First-principles data

At the DFT-PBEsol level, Nb3ZrN4 (space group P-6m2, No. 187) shows an atomic volume of 10.7 A^3/atom.